DFT results

Hf2Ag in #69
functional: DFT-PBEsol
electronic DOS in a window of about ±0.4 eV centered on the Fermi energy: 0.495 states/eV per atom

CuAlTi2O6 in #146
functional: WC
remark: doubtful
average electron effective mass: 3.05 m_0